compound & symmetry & method & remark & result \\
\hline
Sr3Pd2Au2Ge4 & Immm & r2SCAN & - & reflectivity for light of wavelength 450 nm 47 %; reflectivity for light of wavelength 550 nm 56 %; reflectivity for light of wavelength 633 nm 55 %; reflectivity for light of wavelength 650 nm 55 % \\
C8H16CuF6N4O4V & P2/c & r2SCAN+rVV10 & - & n(N 2p) per atom summed over filled states 3.2; occupied N 2p band centre relative to the VBM -5.56 eV; n(H 1s) per atom summed over filled states 0.5; occupied H 1s band centre relative to the VBM -6.82 eV; n(Cu 3d) per atom summed over filled states 9.3; occupied Cu 3d band centre relative to the VBM -2.80 eV \\
Zr3Ni2Zn3 & P-62m & r2SCAN & - & shear modulus 39.3 GPa; Young's modulus 107 GPa; Poisson's ratio ν 0.36; calculated density 7.30 g/cm³; bulk modulus B 124 GPa; universal anisotropy index (5G_V/G_R + K_V/K_R − 6) 0.86 \\
RbAgSe4 & P212121 & r2SCAN+rVV10 & - & ⟨q_Bader⟩(Rb) 0.82 e; ⟨q_Bader⟩(Ag) 0.27 e; ⟨q_Bader⟩(Se) -0.27 e \\
C2H5Cl5GaP5 & P21/c & r2SCAN+rVV10 & - & mean atoms-in-molecules (AIM) basin volume for Ga 10.7 Å³; mean atoms-in-molecules (AIM) basin volume for C 10.7 Å³; mean atoms-in-molecules (AIM) basin volume for P 22.2 Å³; mean atoms-in-molecules (AIM) basin volume for H 6.5 Å³; mean atoms-in-molecules (AIM) basin volume for Cl 32.2 Å³ \\
C15H13ClN2O3 & P-1 & r2SCAN+rVV10 & - & energy above the hull (EAH) 195 meV atom⁻¹; cohesive energy per atom 5.12 eV/atom; calculated density 1.54 g/cm³ \\
Ra2Ni(OH)6 & P21/c & r2SCAN+U & - & formation energy per atom -1.68 eV/atom \\
Sr3Au4Al4 & Immm & r2SCAN & - & volume per atom 22.2 Å³ per atom \\
Y2RhGa & P21/m & r2SCAN & - & ω_p 3.20 eV; rms band velocity at the Fermi level 3.19 ×10⁵ m/s; ρ_0 × λ 16.8 ×10⁻¹⁶ Ω m²; smallest principal plasma frequency 2.59 eV; plasma frequency along the direction where it is highest 3.53 eV; resistivity–mean free path product along the best axis 14.3 ×10⁻¹⁶ Ω m² \\
La10Sn3P3 & P-62m & r2SCAN & - & net magnetization 0.00 μ_B/atom \\
Rb2CaCuCl5 & Cmc21 & HSE06 & - & computed lowest direct bandgap 4.08 eV; bandgap calculated with spin–orbit coupling (SOC) 4.02 eV \\
Ba2NiIrGa6 & R-3m & r2SCAN & - & n(Ba 5p) per atom summed over filled states 5.9; centroid of the occupied Ba 5p PDOS (E_F = 0) -13.95 eV; n(Ni 3d) per atom summed over filled states 8.9; centroid of the occupied Ni 3d PDOS (E_F = 0) -2.37 eV; n(Ir 5d) per atom summed over filled states 8.1; centroid of the occupied Ir 5d PDOS (E_F = 0) -3.29 eV \\
Na2U2ZrS6 & C2/m & r2SCAN & - & degree of spin polarization of the current 100 % \\
SmBr3 (samarium(III) bromide) & Cmcm & r2SCAN+rVV10 & 4f levels left out & pressure derivative of the band gap -138 meV/GPa; computed bandgap volume deformation potential α_V 3.08 eV; computed rate of change of the minimum vertical gap with the natural logarithm of volume 1.84 eV; bulk modulus B 22.3 GPa \\
C6H16Cu2N2O12 & P-1 & r2SCAN+rVV10 & - & net magnetization 0.00 μ_B/atom \\
Rb3CdNp2O9 & P-3m1 & r2SCAN & - & net magnetization 0.00 μ_B/atom \\
CsBiGeCl6 & P312 & r2SCAN+rVV10 shifted to the HSE06 gap & - & E_onset (direct absorption, α = 1/μm) 4.21 eV; computed absorption edge offset above E_g 0.19 eV; E_onset (direct absorption, α = 10/μm) 4.40 eV; coefficient of direct absorption for 589 nm light 0.00 per μm; maximum theoretical PV efficiency for a 0.5-micrometer-thick absorber (direct absorption only) 0.0 % \\
TiCuB & Cmcm & r2SCAN & - & resistivity × MFP, worst axis 48.8 ×10⁻¹⁶ Ω m² \\
Mn8Ge2B3 & Pmmn & r2SCAN & - & net magnetization 0.00 μ_B/atom \\
C5H9ClN6O2 & P21 & r2SCAN+rVV10 & - & electron effective mass m_n* (density of states) 6.7 mₑ; N_C (300 K) 4.3e+20 cm^-3; E_CB2 − E_CB1 0.00 eV; hole effective mass m_h* 3.4 mₑ; hole density-of-states effective mass 5.6 mₑ; valence-band effective DOS at 300 K 3.3e+20 cm^-3 \\
PdIrSbO6 & P-31c & r2SCAN & - & shortest Ir–O distance 1.97 Å; shortest Sb–O distance 2.00 Å; shortest Pd–O distance 2.19 Å \\
Ag4InBi & F-43m & r2SCAN & metallic, and in good metals electrons carry most of the heat & ratio of bulk modulus to shear modulus 3.87; longitudinal wave speed c_L 3.21 km/s; shear sound velocity 1.41 km/s; v_m 1.59 km/s; characteristic Debye temperature Θ 172 K; minimum lattice thermal conductivity κ_min 0.44 W/(m·K) \\
K2Sb2Te3Se & P1 & r2SCAN+rVV10 & - & zz component of the Se electric-field-gradient tensor in its principal axis system 30.2 ×10²¹ V/m²; Se-site field-gradient asymmetry parameter 0.70 \\
CaAlSn & Pnma & r2SCAN & - & Ca 3d partial density of states at the Fermi level per eV per Ca atom 0.40; Al 3p partial density of states at the Fermi level per eV per Al atom 0.31; Sn 5s partial density of states at the Fermi level per eV per Sn atom 0.053; Sn 5p partial density of states at the Fermi level per eV per Sn atom 0.17 \\